DFT results

When Al₃CuP₂S₂ (P4̄m2) is calculated with GGA-PBEsol (remark: doubtful), the effective mass of electrons is 0.40 m₀.
We ran r2SCAN meta-GGA on TiMn₂CoO₆ (R3) (remark: doubtful) and found that its effective mass of electrons is 2.59 m₀.
We ran DFT-LDA on pyrochlore scandium disilicate and found that its effective mass of electrons is 1.67 m₀.
When ferroelectric lithium tantalate (R3c) (+2% strain along [11̄00], no Poisson relaxation) is calculated with TASK (remark: doubtful), the effective mass of electrons is 0.92 m₀.
We ran GLLB-SC on K2NiF4-type Ca2SiO4 (I4/mmm) (at 8 GPa) and found that its effective mass of electrons is 0.67 m₀.
We ran AK13 on GaCuMg₂Se₄ (Aem2) and found that its effective mass of electrons is 0.39 m₀.
When ScBiCa₂S₅ (Cmc2₁) (P = 6 GPa) is calculated with r2SCAN meta-GGA, the effective mass of electrons is 1.12 m₀.
As measured, unstrained WO3 (P21/c) has an electron mass of 0.9 m_e (298 K, approximate value). We ran vdW-DF3-opt2 on WO3 (P4/nmm) (+4.5% shear strain between [100] and [001]) (remark: doubtful) and found that its effective mass of electrons is 0.25 m₀.
We ran HSE06 hybrid DFT on Ga₂CaSe₂Te₂ (Cccm) (+3.6% isotropic strain within the (001) plane) and found that its effective mass of electrons is 0.36 m₀.
We ran GGA-PBEsol on CuAlF4 (P-43m) (at 4 GPa) and found that its effective mass of electrons is 0.52 m₀.
When SnPbS₂ (Amm2) (+1% isotropic strain within the (001) plane) is calculated with rVV10, the effective mass of electrons is 0.16 m₀.
When ScCdSbS (R3m) is calculated with r2SCAN meta-GGA, the effective mass of electrons is 0.24 m₀.